With HSE06, we obtain for a regular Ga-O bond near the interface of amorphous HfO2 on amorphous InGa3Zn2O8 (2.2 Å into the amorphous InGa3Zn2O8 from interface 1, total charge 0, reaction: Ga-O + HF → Ga-F + H-O) (remark: one path at one site in one model; the bonds that change differ from those named; an end point may not be fully relaxed; the path dips below its end; the products have a lower arrangement; not checked against measurements) an E_FS − E(site⁰) − E(HF, gas) of 0.16 eV.

Calculations on a Zn atom (neighbours O at 1.92, 1.95, 2.06 and 2.07 Å; H at 1.90 Å; nearest metal Zn at 3.04 Å; 1.9 Å from the defect) at interstitial H (charge 0; as H on metal; nearest metals Zn at 1.8 Å, Zn at 1.9 Å, In at 2.0 Å, Zn at 2.4 Å and Ga at 3.2 Å) in amorphous In-Ga-Zn oxide (In:Ga:Zn = 2:1:1) with LAK on r2SCAN geometries (remark: a learned potential made the glass; this form is never the stable one in HSE06) yield a s-orbital spin population in the atom's PAW sphere of -0.004 electrons, a spin-up minus spin-down p occupancy of the atom's PAW sphere of -0.004 electrons and a l = 2 spin population in the atom's PAW augmentation sphere of 0.039 electrons.

With r²SCAN, we obtain for F(i)-Sb(Si) in diamond cubic Si (space group Fd-3m) (charge 0, C3v symmetry, local vibrational mode: the only one, mainly a stretch of Si-F) a harm. freq. of 529 cm^-1, a harmonic frequency calculated in the 64-atom host supercell with one k-point of 535 cm^-1 and a harmonic vibrational frequency with silicon-30 substituted for silicon-28 at a site 1.75 Å from the defect's fluorine atom of 525 cm^-1.

Calculations on TiCl4 adsorbed on fluorinated β-Ga2O3(010), with 2.9 terminal F and 8.7 bridging F per nm² (coverage 0.73 per nm², intact) with r2SCAN+rVV10 (remark: the surface is metastable, as it has a lower form) yield a shortest Cl_ads–Ga_surf bond distance of 2.49 Å, a shortest Ti_ads–F_surf bond distance of 2.00 Å and a largest Ti-Cl bond length change upon adsorption of 0.137 Å.

With HSE06-D3//r2SCAN+rVV10, we obtain for acetylacetone (enol) adsorbed on hydroxylated bixbyite In2O3(111), with 3.4 bridging OH per nm² (coverage 0.56 per nm², reacted: split into C5H7O2 (on In) and H (on O), 1 O-H bond opened) (remark: not checked against measurements; other products may be lower) an adsorption energy of the reacted state relative to the gas-phase molecule (negative if exothermic) of -1.82 eV.

Calculations on Sn on Si's site in beta-Si3N4 (space group P63/m) (in the growth that favours it most, with chemical potentials relative to the elements of 0 eV for Sn and -1.6 eV for Si) with r2SCAN with HSE06 band edges (remark: not converged with the cell's size; not checked against measurements) yield a defect formation energy at the valence band maximum (q = 0) of 2.85 eV, a defect formation energy at the valence band maximum (q = -1) of 8.01 eV, a defect formation energy at the valence band maximum (q = -2) of 11.36 eV and a formation energy ΔE_f with the Fermi level at the center of the bandgap of 2.85 eV.

With PBEsol on rescaled r2SCAN geometries, we obtain for a substrate-free layer, 1.24 nm thick, parallel to the (111) plane of NiSi2 (space group Fm-3m) (12 atomic layers thick, terminated on each side by Si 0.78 Å above the next Ni plane before relaxation, ordered top-side F adsorption at 8×10¹⁴ atoms/cm², [1-21] transport at 300 K) (remark: not checked against measurements) a conductance per unit width in the ballistic limit of 7.02 G₀/nm, a ballistic conductance per unit cross-sectional area of 0.437 ×10¹⁵ S/m², a ballistic conductance per area normalized to the bulk value of 0.718, a CRTA conductivity divided by the bulk value at identical τ of 0.652 and a G_bal/G_bal,clean along the same crystal direction of 0.819.

With PBEsol on HSE06 geometries, we obtain for the N(O) defect in cubic Y2O3 (space group Ia-3) (charge +3, spin 1, about C1 symmetry, nucleus: Y with 6 O at 2.13 to 2.63 Å, 3.39 Å from the atom with the most spin) (remark: this charge is never the stable one) a net spin within the atom's Voronoi cell of 0.007 electrons.